2H-YCuO2 by BSE on r²SCAN => O K-edge linear dichroism 2.48 Mb, E_CBM − E_peak for the first O K-edge XANES peak (BSE) 1.0 eV
Ba3Si2B6O16 (space group P-1) by BSE on r²SCAN => O K-edge linear dichroism 2.76 Mb, E_CBM − E_peak for the first O K-edge XANES peak (BSE) 1.3 eV
triclinic BiCuW2O8 (space group P-1) by BSE on r²SCAN => O K-edge linear dichroism 4.79 Mb, E_CBM − E_peak for the first O K-edge XANES peak (BSE) 1.4 eV
olivine-type LiScSiO4 by BSE on r²SCAN => O K-edge linear dichroism 0.85 Mb, E_CBM − E_peak for the first O K-edge XANES peak (BSE) 1.9 eV
beta-mercuric chromate by BSE on r²SCAN => O K-edge linear dichroism 3.43 Mb, E_CBM − E_peak for the first O K-edge XANES peak (BSE) 1.9 eV
orthorhombic BaZn2O3 (space group Immm) by BSE on r²SCAN => O K-edge linear dichroism 1.57 Mb, E_CBM − E_peak for the first O K-edge XANES peak (BSE) -1.9 eV
monoclinic Rb2PO3 (space group C2/m) by BSE on r²SCAN => O K-edge linear dichroism 3.47 Mb, E_CBM − E_peak for the first O K-edge XANES peak (BSE) 1.3 eV
tetragonal lanthanum vanadate by BSE on r²SCAN => O K-edge linear dichroism 1.37 Mb, E_CBM − E_peak for the first O K-edge XANES peak (BSE) 2.1 eV
NaSr3TaO6 (space group R-3c) by BSE on r²SCAN => O K-edge linear dichroism 0.434 Mb, E_CBM − E_peak for the first O K-edge XANES peak (BSE) 1.7 eV
pyrochlore Y2Hf2O7 (space group Fd-3m) by BSE on r²SCAN => O K-edge linear dichroism 0.00 Mb, E_CBM − E_peak for the first O K-edge XANES peak (BSE) 1.1 eV
Aurivillius-phase strontium bismuth tantalate (space group Cmc21) by BSE on r²SCAN => O K-edge linear dichroism 1.02 Mb, E_CBM − E_peak for the first O K-edge XANES peak (BSE) -0.1 eV
tetragonal Zr3GeO8 (space group I-42m) by BSE on r²SCAN => O K-edge linear dichroism 0.51 Mb, E_CBM − E_peak for the first O K-edge XANES peak (BSE) 0.9 eV
orthorhombic Dy3BiO4Cl4 (space group Amm2) by BSE on r²SCAN => O K-edge linear dichroism 2.48 Mb, E_CBM − E_peak for the first O K-edge XANES peak (BSE) 1.3 eV
rhombohedral Sr2Hf7O16 (space group R-3) by BSE on r²SCAN => O K-edge linear dichroism 1.02 Mb, E_CBM − E_peak for the first O K-edge XANES peak (BSE) 0.9 eV
tetragonal Cu2CdO4 (space group I41/a) by BSE on r²SCAN => O K-edge linear dichroism 1.23 Mb, E_CBM − E_peak for the first O K-edge XANES peak (BSE) 0.4 eV
rhombohedral TiNb3O6 (space group R-3) by BSE on r²SCAN => O K-edge linear dichroism 1.03 Mb, E_CBM − E_peak for the first O K-edge XANES peak (BSE) 0.2 eV